First-principles data

GaAl3P3N [#38] by GFN1-xTB (tight binding) (remark: without LO-TO splitting) => ω_max(Γ) 437 cm⁻¹
CoSi [Immm], on the lattice of RuSi by DFT-PBEsol (remark: doubtful: differences from other cells or methods may come from unequal k-meshes, smearings or other settings) => softest optical mode frequency at q = 0 (negative if unstable) 162.9 cm⁻¹
V4Co4Si3Ge [#215] by DFT-PBEsol => formation energy per atom -0.6 eV per atom
K2TeCl4 [#139] by DFT-r2SCAN (remark: without LO-TO splitting) => ω_max(Γ) 259 cm⁻¹
YScInN3 [Imm2], -1.5% biaxial strain in the (001) plane by PBEsol on HSE06 bands with spin–orbit coupling => orientation-averaged electron mobility at 300 K 255.3 cm²/(V s), directionally averaged electron mobility in the plane of the applied strain at T = 300 K 181.0 cm²/(V s), μe at 300 K (⊥ strained plane) 403.9 cm²/(V s), μp at 300 K (isotropic average) 92.10 cm²/(V s), average μh in the strain plane at 300 K 101.8 cm²/(V s), μh (300 K, perpendicular to the strained plane) 72.76 cm²/(V s)
Sc2In2AlN5 [#12] by r2SCAN+D3(BJ) => calculated lowest direct bandgap 2.043 eV
Cu2InAlSe4 [#82] by PET-OMAD-S (machine-learned potential) => atomic volume 23 Å3/atom
Cs2Ga2As2O [C2/m] by PBE0 => atomic volume 27 Å3/atom
GeSi3 [#10], -1.5% biaxial strain in the (010) plane by DFT-HSE06 => atomic volume 20 Å3/atom
TiSnSe4 [#12], +1.2% biaxial strain in the (100) plane by rVV10 => a 13.50 Å, lattice constant b 3.779 Å, unit cell dimension c 6.858 Å, crystal density 5.303 g/cc, average distance from each atom to its closest neighbor 2.646 Å, shortest Sn–neighbor distance in the first coordination shell 2.772 Å
Sr3SSe2 [Immm] by DFT-r2SCAN => formation energy per atom -2.4 eV per atom
Co2AlSi [#123] by LDA (VWN) => magnetic moment 0.2 Bohr magnetons per atom
SrAuO2 [C2/m] by DFT-r2SCAN => atomic volume 16 Å3/atom
Cd3HgZn2Se6 [#156] by r2SCAN+D3(BJ) => electron effective mass m* 0.08 mₑ
BaCaAg2Te2F2 [#99], at 2 GPa by DFT-r2SCAN => ε(0) 14
Sn2PbSiO8 [#44] by DFT (LDA) (remark: doubtful: it includes the strain energy of another functional's geometry) => formation energy per atom -2.0 eV per atom